Compound; Case; Method; Minimum non-bonding separation of adsorbate F from surface Ir [Å]; Largest-magnitude change in S-F bond length on adsorption (signed) [Å]
SF6 on O-precovered Ir(111) (quarter monolayer, fcc hollows, 2×2 periodicity); adsorbed as the whole molecule, 0.98 per square nanometre; r²SCAN+rVV10; 3.03; 0.012